Calculated properties

At the DFT-PBEsol level, Al2LiNaO4 (C2/m) (strained +2.4% in shear between [001] and [010]) (remark: without LO-TO splitting) shows a top zone-centre optical mode of 689 cm-1.
At the DFT-PBEsol level, CdMg4O5 (Immm) (P = 2 GPa) (remark: without LO-TO splitting) shows a top zone-centre optical mode of 616 cm-1.